Simulation summary

Task: estimate the DFT-r2SCAN result for the (001) surface of RbLaSe4 (space group P4/nbm).
Answer: surface energy 0.32 J/m2

Q: What does r2SCAN+U, with HSE06's ε∞ give for orthorhombic YMoO₃ (space group No. 62)?
A: The highest vibration at Γ, with the longitudinal shift is 688 cm⁻¹.

Task: estimate the DFT-r2SCAN result for the (101̄7) surface of rhombohedral Ta₄C₃ (space group No. 160).
Answer: surface energy 2.59 J/m2

Task: estimate the DFT-r2SCAN result for trigonal yttrium(III) fluoride (space group No. 165).
Answer: magnetic moment 0.00 μB/atom

Q: What does DFT-r2SCAN give for orthorhombic La₅B₄N₉ (space group No. 57)?
A: The bulk modulus is 133 GPa.

Q: What does DFT-HSE06 give for orthorhombic In₅As₃S₃ (space group No. 25)?
A: The computed band gap is 0.97 eV.

Q: What does DFT-r2SCAN give for the (210) surface of orthorhombic BaCu₂S₂?
A: The ionization potential is 3.83 eV.

Task: estimate the time-dependent LDA result for tetragonal IrAl₅ (space group No. 140).
Answer: main peak of electron energy loss by TDDFT 16.8 eV